Computed values

Q: What does r²SCAN give for Sr2NiAgAs4 (space group Amm2)?
A: The nearest neighbours (Ni–As) is 2.42 Å, the nearest neighbours (Ag–As) is 2.54 Å and the nearest neighbours (Sr–As) is 3.14 Å.

Q: What does r²SCAN+U give for orthorhombic CuSeO₃·2H₂O (space group No. 19)?
A: The electrons per atom (filled shells, O 2p) is 5.0 and the band centre from the valence band top (filled shells, O 2p) is -3.31 eV.